DFT results

B2GP-PLYP-D3(BJ)//ωB97X-D3(BJ) gives the gas-phase dissociation PhOMe → Ph + OCH3 (parent molecule: anisole) (remark: not checked against measurements) a bond dissociation energy (BDE) at 0 K of 4.29 eV.
DFT (r2SCAN) gives the Σ3 (111)[1-10] symmetric tilt grain boundary (coherent twin) in fcc Cu (remark: this method missed its lab check) a grain boundary energy of 0.024 J/m² and an excess volume per area, ΔV/A of 0.00 angstrom.
RPBE-D3//r²SCAN+rVV10 predicts that C2H6 adsorbed on β-Si3N4(0001) with 6.0 F and 6.0 NH per nm² (coverage 0.67 per nm², intact) (remark: not checked against measurements) has a ΔE_ads (negative means binding) of -0.27 eV.
DFT (r2SCAN) gives Ta at the Σ9 (114)[11̄0] symmetric tilt boundary in body-centred cubic Mo (on Mo sites, solute coverage 2.37 atoms/nm²) a d_min(Ta-Mo) of 2.70 angstrom, a Bader charge of the Ta solute of 0.84 e and a segregation-induced normal expansion of the grain boundary, relative to the undecorated boundary of 0.04 angstrom.
r²SCAN+rVV10 gives the etch step (*O)Si(CH3)3 + HF(g) + HF(g) → *OH + HF(g) + SiF(CH3)3(g) (HF breaking the last Si-O back bond, with a second HF as the proton's relay) on trimethylsilylated α-cristobalite SiO₂(101) with 2.4 OSiMe3 and 2.4 OH per nm² (1.63 nm^2 surface supercell) an interatomic Si-F distance in the activated complex (bond made by the reaction) of 2.02 angstrom, an interatomic F-H distance in the activated complex (bond made by the reaction) of 1.13 angstrom, an interatomic O-H distance in the activated complex (bond made by the reaction) of 1.01 angstrom, a F–H distance at the saddle point, shorter of two bonds broken by the reaction of 1.14 angstrom, a F-H interatomic distance at the saddle point, longer of two bonds the reaction breaks of 1.53 angstrom and an interatomic Si-O distance in the activated complex (bond cleaved by the reaction) of 1.95 angstrom.
DFT (r2SCAN) predicts that a Ga atom (bonded to 4 O; to 5 O without the defect; 1.79 Å from the defect) at an O vacancy (charge +2; the missing O was bonded to 1 In and 2 Ga; nearest metals Ga at 1.8 Å, Ga at 2.2 Å, In at 2.7 Å, Ga at 3.5 Å and Ga at 3.5 Å) in indium gallium oxide (amorphous, 1 In per 2 Ga) (remark: not checked against measurements; a learned potential made the glass; includes a lasting rearrangement of the glass; without the cell's charged background, about 0.2 eV higher per unit of positive charge; with the core hole its sign may differ) has an initial-state Ga 1s core-level shift (CLS) from the mean Ga binding energy in the defect-free film of 0.22 eV and an initial-state Ga 1s core-level shift (CLS) from the same atom's binding energy in the pristine structure of -0.12 eV.
ωB97M-V/C-PCM//B3LYP-D4 with no outer waters and a literature proton hydration energy gives the reaction [GeCl₃(OH)] + Cl⁻ + H⁺ ⇌ [GeCl₄] + H₂O in aqueous solution (remark: not checked against measurements, and ωB97M-V/SMD's mean absolute error on binding constants is 8.1 log units) a log10(K_eq) at T = 25 °C of -3.7.
ωB97M-V/SMD//B3LYP-D4 predicts that the second transition state in the aqueous cleavage of the Si-N bond of Si(OSiH3)(NH2)2-NHSiH3 (a cluster model of silicon oxynitride) by water (3 further explicit waters, in pure water, associative path; at this point: H transfer) has a Wiberg bond order (WBO) of the silicon–nitrogen bond to the leaving group of 0.51, an IAO atomic charge at the Si centre of 1.77 e and an IAO-derived partial atomic charge on the N being displaced of -1.03 e.